{"formula": "AlN(0001), with three F for every four top Al atoms", "case": "surface Al atom (bonded to F and 3 N; 1.7 Å below the adsorbate-free surface's top heavy atom; one of 3 alike) beside intact adsorbed SiMe3Cl, coverage 1.00 per nm²", "xc": "r2SCAN+rVV10", "remark": "the slab has an unscreened polarization field; at best metastable, as a reacted form is lower; a bond of the surface opens", "bond length Al-F [Å]": 1.67, "shortest bond length Al-N [Å]": 1.88, "longest bond length Al-N [Å]": 1.91}